Simulation summary

compound & symmetry & case & theory & remark & electron effective mass m* [m_e] \\
\hline
ZnTiWO6 & Cm & -1% uniaxial strain along [100] & PBE & - & 1.52 \\
Ba2ZrTiO6 & Pmm2 & at 6 GPa & GLLB-SC & doubtful & 1.44 \\
RbNaHI & P4mm, tetragonal & - & revPBE & - & 0.46 \\
CoAl$_2$O$_4$ & Fd$\bar{3}$m, cubic & -3.6% [110] uniaxial strain & LDA & doubtful & 2.23 \\
cubic NaTaO$_3$ & - & - & r2SCAN+D3(BJ)-ATM+SOC & - & 0.42 \\
LaYAl$_2$O$_6$ & R32, rhombohedral & -0.8% (0001) biaxial strain & PBE & - & 1.25 \\
Pb2CuTeO6 & I4/m & +2% biaxial strain in (001), no Poisson relaxation & r2SCAN & - & 1.58 \\
Ga3AlAs3Sb & Cm & -1.6% uniaxial strain along [001] & LDA & doubtful: the gap is so narrow that the bands may be inverted & 0.03 \\
ScIn3Ga2N6 & Cm & - & PBEsol & - & 0.12 \\
Zn$_2$SeTe & R3m, rhombohedral & - & PBE & - & 0.08 \\
Al$_3$PAs$_2$ & P3m1, trigonal & - & LDA & - & 0.31 \\
GeP & - & two-dimensional crystal & PBEsol & - & 0.26 \\
Zn$_2$GeSiN$_4$ & Pc, monoclinic & -1.5% [001] uniaxial strain & PBE & - & 0.25 \\
GaAl$_5$P$_6$ & Cm, monoclinic & +2% (100) biaxial strain & PBEsol & - & 0.35 \\
PdAs$_2$ & C2/c, monoclinic & - & LDA & - & 0.20 \\
moschelite (HgI) & - & +1.5% [100] uniaxial strain & LDA & - & 0.15 \\